DFT results

- MnCoZn2 (#139): r2SCAN lattice constant a 3.653 Å, lattice constant c 7.686 Å, density 7.920 g/cm³, mean distance to the nearest neighbour 2.583 Å, shortest distance between two atoms 2.583 Å
- In2AlN2P (#6), point defect Si_P (next to 4 In), substitution level 1/4: r2SCAN lattice constant a 6.334 Å, lattice constant b 3.475 Å, lattice constant c 9.000 Å, mean distance from the doped site to its 4 nearest neighbours 2.453 Å, change in volume per atom 0.054 %
- V3RuRh4 (Amm2), Mn substituting for V (site 1 of 3), 1 in 12: r2SCAN (remark: doubtful: the cells may be in different spin or electronic states, so their differences needn't come from the stated change) lattice constant a 4.281 Å, lattice constant b 5.404 Å, lattice constant c 9.340 Å, mean distance from the doped site to its 12 nearest neighbours 2.685 Å, change in volume per atom 0.589 %
- ordered Sn0.125Ge0.875 (#115), point defect Ga_Sn, substitution level 1/4: r2SCAN lattice constant a 4.062 Å, lattice constant c 11.59 Å, mean distance from the doped site to its 4 nearest neighbours 2.449 Å, change in volume per atom -1.709 %
- Cd2SeTe (Cm): PBEsol lattice constant a 7.701 Å, lattice constant b 4.458 Å, lattice constant c 14.74 Å, density 5.750 g/cm³, mean distance to the nearest neighbour 2.695 Å, mean distance from Se to its 4 nearest neighbours 2.673 Å
- BaAl (#166), point defect Tl_Al, substitution level 1/14: r2SCAN lattice constant a 4.598 Å, lattice constant c 28.03 Å, mean distance from the doped site to its 3 nearest neighbours 2.749 Å, change in volume per atom 0.803 %
- Sr2CaCu2 (#127): r2SCAN lattice constant a 8.114 Å, lattice constant c 4.560 Å
- ordered GaP0.25As0.75 (#8), point defect Te_As (site 6 of 6), substitution level 1/12: r2SCAN lattice constant a 26.20 Å, lattice constant b 4.013 Å, lattice constant c 6.919 Å, mean distance from the doped site to its 4 nearest neighbours 2.679 Å, change in volume per atom 2.536 %
- La3Pd4Zn4 (C2/m): r2SCAN lattice constant a 8.540 Å, lattice constant b 14.43 Å, lattice constant c 4.197 Å
- Nb12Al3Sn (#47): r2SCAN lattice constant a 5.213 Å, lattice constant b 5.233 Å, lattice constant c 10.40 Å
- LaZrNO2 (#62): r2SCAN lattice constant a 5.778 Å, lattice constant b 8.491 Å, lattice constant c 5.742 Å
- PH4I (#129), point defect Si_P, substitution level 1/8: r2SCAN+D3(BJ) lattice constant a 6.238 Å, lattice constant c 4.742 Å, mean distance from the doped site to its 4 nearest neighbours 1.484 Å, change in volume per atom 1.901 %